* amorphous Al2O3 with 7.2 OH/nm², reaction O-H* + MoCp2H2 → O-MoH2(C5H5)* + CpH (MoCp2H2 = bis(cyclopentadienyl)dihydridomolybdenum) at a full inhibitor layer of bis(dimethylamino)dimethylsilane (bound by SiMe2(NMe2)2 + H* → SiC4H12N* + C2H7N; 1.8 per nm²), less one molecule per cell,, 10 Pa gas pressure, 1.11 nm² cell: transition-state theory on ωB97M-V//r2SCAN+rVV10 (remark: not checked against measurements; one patch of a glass that a learned potential made; the slab has a lower form; with estimated vibrations) base-10 logarithm of the per-site net rate in s⁻¹ at 150 °C, assuming no competing reactions -17.2, base-10 logarithm of the per-site net rate in s⁻¹ at 250 °C, assuming no competing reactions -13.7, base-10 logarithm of the per-site net rate in s⁻¹ at 350 °C, assuming no competing reactions -11.7
* a-Si3N4 with 4.3 NH2/nm² and 4.3 NH/nm², reaction Hf(NEtMe)4 → HfC12H32N4* (in which the surface's N-Si bond parts; Hf(NEtMe)4 = tetrakis(ethylmethylamido)hafnium), 10 Pa gas pressure, 2.33 nm² cell: transition-state theory on ωB97M-V//r2SCAN+rVV10 (remark: r2SCAN+rVV10 missed its lab check on sticking probabilities; its edge-sharing tetrahedra may be unusually reactive; one patch of a glass that a learned potential made; other bonds change too; the slab has a lower form; with estimated vibrations) base-10 logarithm of the per-site net rate in s⁻¹ at 150 °C, assuming no competing reactions -6.0, base-10 logarithm of the per-site net rate in s⁻¹ at 250 °C, assuming no competing reactions -5.8, base-10 logarithm of the per-site net rate in s⁻¹ at 350 °C, assuming no competing reactions -5.7, base-10 logarithm of the per-site net rate in s⁻¹ at 450 °C, assuming no competing reactions -5.5
* clean (110) facet of W, reaction Mo(CO)6 → Mo(CO)5* + CO* at a full inhibitor layer of trimethylamine (bound by NMe3 → C3H8N* + ½ H2; 3.4 per nm²), 10 Pa gas pressure, 1.48 nm² cell: transition-state theory on rev-vdW-DF2//r2SCAN+rVV10 (remark: not checked against measurements; from a constrained structure, not a true saddle; other bonds change too; the inhibitors move aside, over an unknown barrier; the top may be a constrained point on the way into the layer; with estimated vibrations) base-10 logarithm of the per-site net rate in s⁻¹ at 150 °C, assuming no competing reactions -8.6, base-10 logarithm of the per-site net rate in s⁻¹ at 250 °C, assuming no competing reactions -7.4, base-10 logarithm of the per-site net rate in s⁻¹ at 350 °C, assuming no competing reactions -6.5
* clean TiN(100) surface, reaction HCOOH → O2CH* + H* (by O-H scission, with the H going to the surface's N), 10 Pa gas pressure, 1.16 nm² cell: transition-state theory on r2SCAN+rVV10 (remark: this method missed its lab check on sticking probabilities; the product can fall back, so it assumes a further step that takes 1 s) base-10 logarithm of the per-site net rate in s⁻¹ at 150 °C, assuming no competing reactions 4.6, base-10 logarithm of the per-site net rate in s⁻¹ at 250 °C, assuming no competing reactions 4.2, base-10 logarithm of the per-site net rate in s⁻¹ at 350 °C, assuming no competing reactions 1.7, base-10 logarithm of the per-site net rate in s⁻¹ at 450 °C, assuming no competing reactions -0.3
* methyl-terminated amorphous SiO2 with residual OH (2.8 Si-CH3 and 1.4 OH per nm²), a model of SiOCH, reaction O-H* + Ru(EtCp)2 → O-Ru(EtCp)* + EtCpH (Ru(EtCp)2 = bis(ethylcyclopentadienyl)ruthenium) at a full inhibitor layer of (dimethylamino)trimethylsilane (bound by SiMe3(NMe2) + H* → SiC3H9* + C2H7N; 0.7 per nm²), 10 Pa gas pressure, 1.45 nm² cell: transition-state theory on rev-vdW-DF2//r2SCAN+rVV10 (remark: not checked against measurements; one patch of a glass that a learned potential made; the slab may have a lower form; with estimated vibrations) base-10 logarithm of the per-site net rate in s⁻¹ at 150 °C, assuming no competing reactions -24.8, base-10 logarithm of the per-site net rate in s⁻¹ at 250 °C, assuming no competing reactions -19.2, base-10 logarithm of the per-site net rate in s⁻¹ at 350 °C, assuming no competing reactions -15.7
* amorphous HfO2 with 6.7 OH per nm², reaction O-H* + HfI4 → O-HfI3* + HI at a full inhibitor layer of trimethoxy(propyl)silane (bound by Si(nPr)(OMe)3 + H* → SiC5H13O2* + CH4O; 2.5 per nm²), 1.19 nm² cell, gas at 10 Pa: transition-state theory on optB88-vdW//r2SCAN+rVV10 (remark: not checked against measurements; an unconfirmed saddle; one patch of a glass that a learned potential made; the separated products may be too high; with estimated vibrations) base-10 logarithm of the per-site net rate in s⁻¹ at 150 °C, assuming no competing reactions -6.8, base-10 logarithm of the per-site net rate in s⁻¹ at 250 °C, assuming no competing reactions -5.9, base-10 logarithm of the per-site net rate in s⁻¹ at 350 °C, assuming no competing reactions -5.2
* clean (0001) facet of Ru, reaction Hf(MeCp)2Me(OMe) → Hf(MeCp)2(OMe)* + Me* (Hf(MeCp)2Me(OMe) = methoxo(methyl)bis(methylcyclopentadienyl)hafnium) at a full inhibitor layer of acetic acid (bound by AcOH → C2H3O2* + ½ H2; 7.6 per nm²), 10 Pa gas pressure, 1.57 nm² cell: transition-state theory on rev-vdW-DF2//r2SCAN+rVV10 (remark: not checked against measurements; a surface atom is drawn up, over an unknown barrier; from a constrained structure, not a true saddle; the final products' energy is unknown; with estimated vibrations) base-10 logarithm of the per-site net rate in s⁻¹ at 150 °C, assuming no competing reactions -65.0, base-10 logarithm of the per-site net rate in s⁻¹ at 250 °C, assuming no competing reactions -53.4, base-10 logarithm of the per-site net rate in s⁻¹ at 350 °C, assuming no competing reactions -45.6
* clean C54-TiSi2(001) surface, reaction [C4H9S]* + Ru(tmm)(CO)3 → [C4H9S]Ru(tmm)(CO)2* + CO (Ru(tmm)(CO)3 = tricarbonyl(trimethylenemethane)ruthenium) at a full inhibitor layer of butanethiol (bound by BuSH → C4H9S* + H*; 5.1 per nm²), 10 Pa gas pressure, 1.57 nm² cell: transition-state theory on optB88-vdW//r2SCAN+rVV10 (remark: not checked against measurements; a structure isn't fully relaxed; from a constrained structure, not a true saddle; the final products' energy is unknown; the slab has a lower form; with estimated vibrations) base-10 logarithm of the per-site net rate in s⁻¹ at 150 °C, assuming no competing reactions -49.8, base-10 logarithm of the per-site net rate in s⁻¹ at 250 °C, assuming no competing reactions -40.7, base-10 logarithm of the per-site net rate in s⁻¹ at 350 °C, assuming no competing reactions -34.5
* bare Mo(110), reaction Hf(NO3)4 → HfN4O12* (scission of its N-O bond), 1.12 nm² cell, gas at 10 Pa: transition-state theory on optB88-vdW//r2SCAN+rVV10 (remark: r2SCAN+rVV10 missed its lab check on sticking probabilities; a lower, reacted state exists; an upper limit; no saddle was found; other bonds change too) base-10 logarithm of the per-site net rate in s⁻¹ at 150 °C, assuming no competing reactions 4.1, base-10 logarithm of the per-site net rate in s⁻¹ at 250 °C, assuming no competing reactions 4.0, base-10 logarithm of the per-site net rate in s⁻¹ at 350 °C, assuming no competing reactions 4.0, base-10 logarithm of the per-site net rate in s⁻¹ at 450 °C, assuming no competing reactions 4.0
* bare Cu(111), reaction HfCp(NMe2)3 → C11H22HfN3* + H* (by C-H scission; HfCp(NMe2)3 = (cyclopentadienyl)tris(dimethylamido)hafnium) at a full inhibitor layer of trichloro(propyl)silane (bound by Si(nPr)Cl3 → SiC3H7Cl2* + Cl*; 2.0 per nm²), 1.48 nm² cell, gas at 10 Pa: transition-state theory on r2SCAN+rVV10 (remark: not checked against measurements; a product has no bond to the surface, and might desorb; assumes that the H is carried off; the inhibitors move aside, over an unknown barrier; with estimated vibrations) base-10 logarithm of the per-site net rate in s⁻¹ at 150 °C, assuming no competing reactions -2.3, base-10 logarithm of the per-site net rate in s⁻¹ at 250 °C, assuming no competing reactions -2.3, base-10 logarithm of the per-site net rate in s⁻¹ at 350 °C, assuming no competing reactions -2.4
* Cu2O(100) model of the Cu native oxide, with 5.6 bridging OH sites per nm², reaction O-H* + Ru(tmm)(CO)3 → O-Ru(CO)3(tmm·H)* (Ru(tmm)(CO)3 = tricarbonyl(trimethylenemethane)ruthenium) at a full inhibitor layer of ethanol (bound by EtOH + OH* → C2H5O* + H2O; 5.6 per nm²), less one molecule per cell,, 10 Pa gas pressure, 1.43 nm² cell: transition-state theory on optB88-vdW//r2SCAN+rVV10 (remark: not checked against measurements; the product can fall back, so it assumes a further step that takes 1 s; with estimated vibrations) base-10 logarithm of the per-site net rate in s⁻¹ at 150 °C, assuming no competing reactions -22.7, base-10 logarithm of the per-site net rate in s⁻¹ at 250 °C, assuming no competing reactions -21.0, base-10 logarithm of the per-site net rate in s⁻¹ at 350 °C, assuming no competing reactions -19.9